First-principles data

At the DFT-LDA level, Cu2Nb (I4/mmm) (remark: doubtful: it includes the strain energy of another functional's geometry) shows a formation energy from the elements of 0.1 eV atom⁻¹.

According to DFT (PBEsol), Zn2Ag2Au3 (C2/m) (remark: without LO-TO splitting) has an ω_max(Γ) of 168 cm-1.

According to HISS, magnesium orthogermanate (Mg2GeO4) (Pbam) has a calculated E_g (direct) of 6.542 eV and a direction-averaged hole mass m_h (harmonic mean) of 1.656 m_0. Experiment gives Mg2GeO4 (spinel, Fd-3m) an optical gap of 5.1 eV (film, spectroscopic ellipsometry).

At the hybrid DFT (HSE06) level, PdRh3 (P4/mmm) shows a mean density of states in a window of roughly ±0.4 eV centred on E_F of 1.040 states/eV per atom.

According to hybrid DFT (HSE06), Sr3Ga3Ge2TaO14 (P321) has a calculated widest gap in the density of states around E_F of 5.372 eV and a calculated E_LUMO − E_HOMO of 5.372 eV.

At the hybrid DFT (HSE06) level, a (010) film of Pd5Ag (about 12 Å thick, with Ni for the outermost Pd) shows a mean density of states in a window of roughly ±0.2 eV centred on E_F of 0.331 states/eV per atom, a spin polarisation of the electronic states near the Fermi level of -31.75 % and a largest on-site spin moment of 1.042 Bohr magnetons.

At the DFT (r2SCAN) level, a neutral Sr interstitial in Ba5Sr2Au2 (P-3m1) (36-atom cell) (remark: doubtful: the cell, or its vacuum, may be too small for this result) shows a maximum host-atom displacement of 1.920 angstrom.

At the DFT (r2SCAN) level, Ag3RbTe2 (P-1) shows a calculated widest gap in the density of states around E_F of 0.635 eV and a calculated E_LUMO − E_HOMO of 0.635 eV.

According to DFT (PBEsol), ZnLaAs2 (P4/nmm) has a calculated band gap of 0.0 eV.

At the hybrid DFT (HSE06) level, the S_O defect (site 4 of 4) in ZnLa2O4 (P-1) (1 in every 16 substituted) shows an average distance from the dopant atom to the nearest neighboring atom of 2.163 angstrom and a volumetric strain based on volume per atom of 2.504 %.

According to rVV10, Sn2TaSe6 (C2/m) has a volume per atom of 27 Å^3/atom.

According to DFT (r2SCAN), the (110) surface of Ti2CoPd (P4/mmm) (4.0 Å film) (remark: doubtful) has a net magnetic moment μ of 0.2 μ_B/atom.